Simulation summary

Task: estimate the r2SCAN+rVV10 result for LaNiRhIn [Pmma].
Answer: magnetic moment 0.00 μB per atom

Task: estimate the r²SCAN result for the (10$\bar{1}$2) surface plane of SnZnCa [P6$_3$/mmc].
Answer: work function 3.39 eV

Q: What does r²SCAN give for rubidium calcium hydride [Pm$\bar{3}$m]?
A: The shear modulus is 21 GPa and the Young's modulus is 49 GPa.

Q: What does r2SCAN+rVV10 give for diamond (carbon)?
A: The formation energy is 0.07 eV per atom.
As measured, it has a formation enthalpy of 1.88 kJ/mol (diamond, 298 K).

Q: What does r2SCAN+rVV10 give for Na2TlBi [Fm-3m]?
A: The density is 6.99 g/cm³, the energy above competing phases is -23 meV/atom and the cohesive energy is 2.16 eV/atom.

Task: estimate the r2SCAN+rVV10 result for the (102) surface of CdZnTe2 [I-42d].
Answer: surface energy 0.40 J/m²

Task: estimate the r²SCAN result for LiBaF3 [Pm-3m].
Answer: density 5.29 g/cm³, energy above competing phases -18 meV/atom and cohesive energy 5.05 eV/atom
When it is measured, the density is 5.2 g/cm³.

Task: estimate the a photovoltaic cell's simulation (drift-diffusion, with G0W0's gap and AMSET on r2SCAN's bands) result for MgHgS2 [Pmn21] (light: 450, lifetime: 1, gap: G0W0, bands: semilocal).
Answer: cell efficiency under the laser at 450 nm 51.9 %, open-circuit voltage under the laser at 450 nm 1.68 V, short-circuit current per watt under the laser at 450 nm 360 mA/W and fill factor under the laser at 450 nm 86 %